Simulation summary

| Formula | Symmetry | Method | Result |
|---|---|---|---|
| K2PdC2 | P63/mmc | r2SCAN | density 2.93 g/cm³; energy above competing phases 47 meV/atom; cohesive energy 4.22 eV/atom |
| LiCaSb | Pnma | r2SCAN | shear modulus 30 GPa; Young's modulus 70 GPa |
| BaCa2Sb2 | P-3m1 | r2SCAN+rVV10 | formation energy -1.28 eV per atom |
| SrAcCuH6 | P3m1 | r2SCANh | magnetic moment 0.00 μB per atom |
| silver aluminum oxide (AgAlO2) | P6_3/mmc, #194 | r2SCAN+rVV10 | calculated least direct gap 3.03 eV |
| gadolinium iridium boride (GdIr2B2) | Fddd, #70 | PBE | density 12.57 g/cm³; energy above competing phases -62 meV/atom; cohesive energy 6.91 eV/atom; states at Fermi level 0.50 per eV per atom |
| CsAl(CN2)2 | I4/mcm | DD-RSH-CAM with spin-orbit coupling | calculated band gap 6.70 eV |
| magnesium platinum oxide (Mg2PtO4) | Pbam, #55 | r2SCAN | density 7.15 g/cm³; cohesive energy 4.89 eV/atom |
| Nb2Zr3Ge3B | P6_3/mcm, #193 | a learned potential, which relaxed it where DFT didn't | volume, as a learned potential alone relaxes it 16.53 Å³ per atom; formation energy, as a learned potential alone relaxes it -0.853 eV per atom; energy above rivals, as a learned potential alone relaxes it 9 meV per atom |
| nickel titanium nitride (NiTi4N3) | P6_3/mmc, #194 | PBE | formation energy -1.35 eV per atom |
| manganese cobalt germanide (MnCoGe) | Ima2, #46 | r2SCAN | calculated band gap 0.00 eV |
| gadolinium magnesium iridium boride (GdMg3Ir5B) | P2/m, #10 | r2SCAN | density 13.14 g/cm³; cohesive energy 5.55 eV/atom; states at Fermi level 0.47 per eV per atom |